Calculated properties

A Si dangling bond (backed by three Si, a centre of the Pb family) with added F near the interface of SiO2 on Si(001) (model 3) (0.9 Å into the Si from interface 1) was studied in HISS (remark: one site in one model; shallow levels aren't counted; a lower structure may be missing), where its equilibrium charge state for any Fermi level position in the Si gap equals 0.00 e.
a regular Si atom (as a self-trapping site) near the interface of Si4O5N2 on Si(001) (0.6 Å into the amorphous Si4O5N2 from interface 1, at a site bonded to 1 N + 3 O) was studied in HSE06 (remark: one site in one model; shallow levels aren't counted), where its equilibrium charge state for any Fermi level position in the Si gap equals 0.00 e.
a Si dangling bond (backed by two Si and one O) with P in place of the Si near the interface of HfO2/SiO2 on Si(001) (0.5 Å into the Si from interface 4, the lower (001) face of Si against SiO2) was studied in HSE06 (remark: one site in one model; shallow levels aren't counted), where its equilibrium charge state for any Fermi level position in the Si gap equals 0.00 e.